DFT results

formula; system; method; remark; electron-impact ionisation rate coefficient for Maxwellian electrons at kT = 2 eV [m³/s]; electron-impact ionisation rate coefficient for Maxwellian electrons at kT = 3 eV [m³/s]; electron-impact ionisation rate coefficient for Maxwellian electrons at kT = 5 eV [m³/s]; electron-impact ionisation rate coefficient for Maxwellian electrons at kT = 10 eV [m³/s]
gaseous AsOBr; name: bromooxoarsenic; binary-encounter-Bethe (BEB) theory on Hartree-Fock orbitals with an ωB97M-V threshold; not checked against measurements; 1.9e-16; 1.7e-15; 1.1e-14; 6e-14
gaseous B(OiPr)3; name: triisopropoxyborane; binary-encounter-Bethe (BEB) theory on Hartree-Fock orbitals with an ωB97M-V threshold; not checked against measurements; 3.5e-16; 3.5e-15; 2.8e-14; 1.7e-13